Simulation summary

Formula; Symmetry; System; Method; Result
Co2 Nb1 Te2; Pnma; -; r²SCAN+rVV10; "barrier height for layer gliding 1.71 meV/Å^2; interlayer sliding barrier (at the harder gap if there are two) 1.71 meV/Å^2"
O6 Sr1 Y4; Cmcm; -; r²SCAN; magnetic moment 0.00 μB per atom
Cd4 Hg1 S5; R3m; -; r²SCAN with spin-orbit coupling; "VBM spin splitting (r2SCAN) 5 meV; linear-in-k spin-splitting parameter of the valence band edge from r²SCAN 0.34 eV Å; r2SCAN Rashba fraction of the VBM spin texture 0.00 %; spin splitting at the bottom of the conduction band with the r2SCAN meta-GGA 0.000 meV; CBM k-linear spin-splitting strength (r2SCAN+SOC) 0.11 eV Å"
Ir1 Rh3; Pm-3m; (111)-oriented surface; r²SCAN; WF 5.24 eV
Ag1 Co8 Ni23; P4/mmm; -; r²SCAN; volume 10.9 A^3/atom
orthorhombic LaScO3; Pnma; -; r²SCAN; "elongation of the Wulff shape 1.02; flatness of the crystal's equilibrium form 1.02; dominant facet family's share of the equilibrium crystal shape (ECS) area 59 %; Wulff-shape surface energy Σγ_hkl A_hkl/ΣA_hkl 1.28 J/m²; energy of formation for a particle 5 nanometres in size -3.696 eV atom⁻¹; Wulff crystal sphericity 0.932"
Ge6 N11 Y3; P4bm; -; HSE; theoretical min. direct gap 4.20 eV
W2Al; I4/mmm; (001) surface; r²SCAN; γ_surf 2.39 J/m²
Al1 Hf2 Zr1; P6_3/mmc; -; r²SCAN; bulk modulus 99 GPa
LaIr3Ge2; P6/mmm; -; r²SCAN+rVV10; "density 13.59 g/cm3; energy relative to competing phases 8 meV per atom; cohesive energy per atom 6.58 eV atom⁻¹; total DOS at the Fermi energy 0.22 per eV per atom"
Bi1 Si1 Te3; P-31m; -; G₀W₀@r²SCAN (with r²SCAN's spin-orbit coupling added); "theoretical G0W0+SOC direct band gap 0.43 eV; theoretical offset of the smallest direct gap above the band gap in G0W0 with SOC 0.00 eV"
Ti15SnO32; P-4m2; -; r²SCANh; formation energy from the elements -3.26 eV atom⁻¹
Al4 Ca1; I4/mmm; (101)-oriented surface; r²SCAN; γ_surf 0.85 J/m²
As1 Bi3 Se3; R3m; -; r²SCAN; "density 7.49 g/cm3; energy relative to competing phases 22 meV per atom; cohesive energy per atom 2.77 eV atom⁻¹"
Bi1 Ge1 Te3; P-31m; (0001)-oriented surface; r²SCAN+D4; γ_surf 0.11 J/m²
MgMo2O7; P21/c; interstitial Mg; the study of a defect (r²SCAN, against HSE06's band edges); "defect formation energy (DFE) with EF at the center of the band gap, under defect-favoring growth conditions 1.73 eV; midgap interstitial formation energy E_form relative to the elemental phase -3.73 eV"